orthorhombic Y4CoNi2Ga in Pmm2; HSE06 (remark: doubtful: it includes the strain energy of another functional's geometry); mixing energy relative to Y4Co3Ga and Y4Ni3Ga in the Pmm2 structure: 71.50 meV/atom